Calculated properties

Calculations on the manganese gallium tungsten oxide MnGa₂WO₈ in Cmmm, orthorhombic with r²SCAN+U yield an electron density-of-states effective mass of 0.85 m₀, an electron effective density of states (Nc) at 300 K of 2e+19 per cm³, an E(next same-spin CB) − E(lowest CB) of 0.45 eV, a valence-band hole effective mass of 2.0 m₀, a m*_DOS,h of 2.0 m₀ and a 300 K effective density of valence-band states N_V of 7.2e+19 per cm³. Calculations on PH₄I in P4/nmm, tetragonal with r²SCAN+rVV10 yield an electron density-of-states effective mass of 0.85 m₀, an electron effective density of states (Nc) at 300 K of 2e+19 per cm³, a CB1–CB2 separation of 0.00 eV, a valence-band hole effective mass of 1.8 m₀, a m*_DOS,h of 3.0 m₀ and a 300 K effective density of valence-band states N_V of 1.3e+20 per cm³. Calculations on the lanthanum plutonium bromide LaPuBr₆ in R3̄, rhombohedral with r²SCAN+rVV10 yield an electron density-of-states effective mass of 7.0 m₀, an electron effective density of states (Nc) at 300 K of 4.6e+20 per cm³, an E(next same-spin CB) − E(lowest CB) of 0.00 eV, an energy of the opposite-spin conduction band minimum above the CBM of 1.56 eV, a m*_DOS,h of 23 m₀ and a 300 K effective density of valence-band states N_V of 2.7e+21 per cm³. Calculations on the lithium rhodium titanium oxide LiRhTiO₄ in Imma, orthorhombic with DFT (r2SCAN) yield an electron density-of-states effective mass of 4.8 m₀, an electron effective density of states (Nc) at 300 K of 2.6e+20 per cm³, a CB1–CB2 separation of 0.02 eV, a valence-band hole effective mass of 1.9 m₀, a m*_DOS,h of 2.0 m₀ and a 300 K effective density of valence-band states N_V of 7e+19 per cm³. Calculations on K2USnTe4 in P2/m with r²SCAN+rVV10 yield an electron density-of-states effective mass of 6.7 m₀, an electron effective density of states (Nc) at 300 K of 4.3e+20 per cm³, an E(next same-spin CB) − E(lowest CB) of 0.22 eV, a valence-band hole effective mass of 1.1 m₀, a m*_DOS,h of 3.5 m₀ and a 300 K effective density of valence-band states N_V of 1.6e+20 per cm³. With r²SCAN+U+rVV10, we obtain for ordered Cs₀.₅Na₀.₅VCl₄ in R3̄, rhombohedral an electron density-of-states effective mass of 10 m₀, an electron effective density of states (Nc) at 300 K of 8.5e+20 per cm³, an E(next same-spin CB) − E(lowest CB) of 0.00 eV, an energy of the opposite-spin conduction band minimum above the CBM of 0.87 eV, a valence-band hole effective mass of 14 m₀ and a m*_DOS,h of 11 m₀. With r²SCAN+rVV10, we obtain for ordered LaI₁.₅Cl₁.₅ in P6̄, hexagonal an electron density-of-states effective mass of 3.3 m₀, an electron effective density of states (Nc) at 300 K of 1.5e+20 per cm³, a CB1–CB2 separation of 0.10 eV, a valence-band hole effective mass of 2.1 m₀, a m*_DOS,h of 2.9 m₀ and a 300 K effective density of valence-band states N_V of 1.3e+20 per cm³. Calculations on Li2PuBr6 in P-31m with r²SCAN+rVV10 yield an electron density-of-states effective mass of 11 m₀, an electron effective density of states (Nc) at 300 K of 8.8e+20 per cm³, an E(next same-spin CB) − E(lowest CB) of 0.20 eV, an energy of the opposite-spin conduction band minimum above the CBM of 1.16 eV, a valence-band hole effective mass of 2.2 m₀ and a m*_DOS,h of 1.4 m₀. Calculations on Nb₃Mg₅La₇BaO₂₄ in P1, triclinic with DFT (r2SCAN) yield an electron density-of-states effective mass of 10 m₀, an electron effective density of states (Nc) at 300 K of 7.9e+20 per cm³, a CB1–CB2 separation of 0.02 eV, a valence-band hole effective mass of 2.8 m₀, a m*_DOS,h of 5.3 m₀ and a 300 K effective density of valence-band states N_V of 3e+20 per cm³. With r²SCAN+U, we obtain for the lithium uranium oxide Li₂UO₃ in Cmmm, orthorhombic an electron density-of-states effective mass of 5.1 m₀, an electron effective density of states (Nc) at 300 K of 2.9e+20 per cm³, an E(next same-spin CB) − E(lowest CB) of 0.08 eV, a valence-band hole effective mass of 20 m₀, a m*_DOS,h of 16 m₀ and a 300 K effective density of valence-band states N_V of 1.6e+21 per cm³. Calculations on pyrochlore samarium zirconate with DFT (r2SCAN) yield an electron density-of-states effective mass of 0.78 m₀, an electron effective density of states (Nc) at 300 K of 1.7e+19 per cm³, a CB1–CB2 separation of 1.32 eV, a valence-band hole effective mass of 1.6 m₀, a m*_DOS,h of 6.3 m₀ and a 300 K effective density of valence-band states N_V of 4e+20 per cm³. With r²SCAN+rVV10, we obtain for C₃H₅KN₂O₅ in Pnnm, orthorhombic an electron density-of-states effective mass of 8.5 m₀, an electron effective density of states (Nc) at 300 K of 6.2e+20 per cm³, a CB1–CB2 separation of 0.00 eV, a valence-band hole effective mass of 2.7 m₀, a m*_DOS,h of 7.7 m₀ and a 300 K effective density of valence-band states N_V of 5.4e+20 per cm³. With r²SCAN+U, we obtain for the barium niobium vanadium oxide Ba₃Nb₂VO₉ in P3̄m1, trigonal an electron density-of-states effective mass of 2.1 m₀, an electron effective density of states (Nc) at 300 K of 7.6e+19 per cm³, an E(next same-spin CB) − E(lowest CB) of 0.12 eV, a valence-band hole effective mass of 2.2 m₀, a m*_DOS,h of 5.2 m₀ and a 300 K effective density of valence-band states N_V of 3e+20 per cm³. Calculations on TbSmO₂Br₂ in P4mm, tetragonal with r²SCAN+rVV10 yield an electron density-of-states effective mass of 0.65 m₀, an electron effective density of states (Nc) at 300 K of 1.3e+19 per cm³, a CB1–CB2 separation of 0.45 eV, a valence-band hole effective mass of 1.9 m₀, a m*_DOS,h of 2.2 m₀ and a 300 K effective density of valence-band states N_V of 8.2e+19 per cm³. With DFT (r2SCAN), we obtain for the barium copper titanium sulfide BaCu₂TiS₄ in I222, orthorhombic an electron density-of-states effective mass of 1.8 m₀, an electron effective density of states (Nc) at 300 K of 6.3e+19 per cm³, a CB1–CB2 separation of 0.13 eV, a valence-band hole effective mass of 0.63 m₀, a m*_DOS,h of 0.70 m₀ and a 300 K effective density of valence-band states N_V of 1.5e+19 per cm³. With r²SCAN+U, we obtain for SrCoSeO6 in C2 an electron density-of-states effective mass of 5.8 m₀, an electron effective density of states (Nc) at 300 K of 3.5e+20 per cm³, an E(next same-spin CB) − E(lowest CB) of 0.79 eV, an energy of the opposite-spin conduction band minimum above the CBM of 0.32 eV, a valence-band hole effective mass of 3.6 m₀ and a m*_DOS,h of 2.1 m₀. Calculations on the calcium magnesium nickel oxide CaMg₆NiO₈ in P4/mmm, tetragonal with r²SCAN+U yield an electron density-of-states effective mass of 4.7 m₀, an electron effective density of states (Nc) at 300 K of 2.6e+20 per cm³, an E(next same-spin CB) − E(lowest CB) of 0.33 eV, a valence-band hole effective mass of 1.8 m₀, a m*_DOS,h of 3.1 m₀ and a 300 K effective density of valence-band states N_V of 1.4e+20 per cm³. Calculations on the rubidium aluminum vanadium fluoride RbAlVF₆ in Imma, orthorhombic with r²SCAN+U yield an electron density-of-states effective mass of 0.55 m₀, an electron effective density of states (Nc) at 300 K of 1e+19 per cm³, an E(next same-spin CB) − E(lowest CB) of 1.29 eV, a m*_DOS,h of 44 m₀, a 300 K effective density of valence-band states N_V of 7.3e+21 per cm³ and a valence-band separation E_v1 − E_v2 within the VBM spin channel of 0.03 eV. With DFT (r2SCAN), we obtain for ZnTiO₃ (zinc metatitanate) in R3̄c, rhombohedral an electron density-of-states effective mass of 5.3 m₀, an electron effective density of states (Nc) at 300 K of 3.1e+20 per cm³, a CB1–CB2 separation of 0.00 eV, a valence-band hole effective mass of 1.8 m₀, a m*_DOS,h of 4.2 m₀ and a 300 K effective density of valence-band states N_V of 2.2e+20 per cm³. Calculations on the sodium magnesium plutonium chloride NaMgPuCl₆ in P3̄1c, trigonal with r²SCAN+rVV10 yield an electron density-of-states effective mass of 24 m₀, an electron effective density of states (Nc) at 300 K of 2.9e+21 per cm³, an E(next same-spin CB) − E(lowest CB) of 0.00 eV, an energy of the opposite-spin conduction band minimum above the CBM of 1.64 eV, a m*_DOS,h of 26 m₀ and a 300 K effective density of valence-band states N_V of 3.3e+21 per cm³. With DFT (r2SCAN), we obtain for BaO (baria) in P6₃/mmc, hexagonal an electron density-of-states effective mass of 1.4 m₀, an electron effective density of states (Nc) at 300 K of 4.2e+19 per cm³, a CB1–CB2 separation of 0.00 eV, a valence-band hole effective mass of 4.3 m₀, a m*_DOS,h of 9.1 m₀ and a 300 K effective density of valence-band states N_V of 6.9e+20 per cm³. Calculations on the sodium copper indium chloride NaCuInCl₆ in C2, monoclinic with r²SCAN+rVV10 yield an electron density-of-states effective mass of 14 m₀, an electron effective density of states (Nc) at 300 K of 1.4e+21 per cm³, an E(next same-spin CB) − E(lowest CB) of 2.35 eV, a valence-band hole effective mass of 4.0 m₀, a m*_DOS,h of 8.3 m₀ and a 300 K effective density of valence-band states N_V of 6e+20 per cm³. Calculations on K2InPuCl8 in P2/m with r²SCAN+rVV10 yield an electron density-of-states effective mass of 12 m₀, an electron effective density of states (Nc) at 300 K of 1.1e+21 per cm³, an E(next same-spin CB) − E(lowest CB) of 0.20 eV, an energy of the opposite-spin conduction band minimum above the CBM of 0.71 eV, a m*_DOS,h of 20 m₀ and a 300 K effective density of valence-band states N_V of 2.2e+21 per cm³. With r²SCAN+rVV10, we obtain for Sb2SiTe4 in R-3m an electron density-of-states effective mass of 1.0 m₀, an electron effective density of states (Nc) at 300 K of 2.7e+19 per cm³, a CB1–CB2 separation of 0.00 eV, a valence-band hole effective mass of 0.078 m₀, a m*_DOS,h of 0.095 m₀ and a 300 K effective density of valence-band states N_V of 7.3e+17 per cm³. Calculations on the sodium bismuth indium chloride Na₂BiInCl₆ in R3, rhombohedral with r²SCAN+rVV10 yield an electron density-of-states effective mass of 11 m₀, an electron effective density of states (Nc) at 300 K of 9.1e+20 per cm³, a CB1–CB2 separation of 0.02 eV, a valence-band hole effective mass of 5.2 m₀, a m*_DOS,h of 8.9 m₀ and a 300 K effective density of valence-band states N_V of 6.7e+20 per cm³. Calculations on C₃H₈NO₅P in P2₁/c, monoclinic with r²SCAN+rVV10 yield an electron density-of-states effective mass of 11 m₀, an electron effective density of states (Nc) at 300 K of 9.8e+20 per cm³, a CB1–CB2 separation of 0.00 eV, a valence-band hole effective mass of 15 m₀, a m*_DOS,h of 11 m₀ and a 300 K effective density of valence-band states N_V of 9.1e+20 per cm³. Calculations on Li2CaUF8 in I-4 with r²SCAN+U yield an electron density-of-states effective mass of 33 m₀, an electron effective density of states (Nc) at 300 K of 4.8e+21 per cm³, an E(next same-spin CB) − E(lowest CB) of 0.27 eV, an energy of the opposite-spin conduction band minimum above the CBM of 1.04 eV, a m*_DOS,h of 28 m₀ and a 300 K effective density of valence-band states N_V of 3.8e+21 per cm³. Calculations on C₁₆H₁₆ClN₃O₄ in P1̄, triclinic with r²SCAN+rVV10 yield an electron density-of-states effective mass of 11 m₀, an electron effective density of states (Nc) at 300 K of 9.4e+20 per cm³, a CB1–CB2 separation of 0.08 eV, a valence-band hole effective mass of 32 m₀, a m*_DOS,h of 12 m₀ and a 300 K effective density of valence-band states N_V of 1.1e+21 per cm³. With DFT (r2SCAN), we obtain for the strontium bismuth vanadium oxide Sr₂BiVO₆ in Cmc2₁, orthorhombic an electron density-of-states effective mass of 21 m₀, an electron effective density of states (Nc) at 300 K of 2.5e+21 per cm³, a CB1–CB2 separation of 0.00 eV, a valence-band hole effective mass of 4.7 m₀, a m*_DOS,h of 7.6 m₀ and a 300 K effective density of valence-band states N_V of 5.3e+20 per cm³. Calculations on the cesium hafnium selenide Cs₂HfSe₃ in Cmcm, orthorhombic with r²SCAN+rVV10 yield an electron density-of-states effective mass of 1.5 m₀, an electron effective density of states (Nc) at 300 K of 4.7e+19 per cm³, a CB1–CB2 separation of 0.79 eV, a valence-band hole effective mass of 0.55 m₀, a m*_DOS,h of 1.9 m₀ and a 300 K effective density of valence-band states N_V of 6.6e+19 per cm³. With r²SCAN+rVV10, we obtain for the cesium silver aluminum chloride CsAgAl₂Cl₈ in P3̄, trigonal an electron density-of-states effective mass of 0.49 m₀, an electron effective density of states (Nc) at 300 K of 8.6e+18 per cm³, a CB1–CB2 separation of 1.68 eV, a valence-band hole effective mass of 8.0 m₀, a m*_DOS,h of 13 m₀ and a 300 K effective density of valence-band states N_V of 1.2e+21 per cm³. Calculations on Al₂Cu₂Bi₂S₃Cl₈ in P6₃/m, hexagonal with r²SCAN+rVV10 yield an electron density-of-states effective mass of 0.56 m₀, an electron effective density of states (Nc) at 300 K of 1.1e+19 per cm³, a CB1–CB2 separation of 0.02 eV, a valence-band hole effective mass of 0.69 m₀, a m*_DOS,h of 2.2 m₀ and a 300 K effective density of valence-band states N_V of 8.4e+19 per cm³.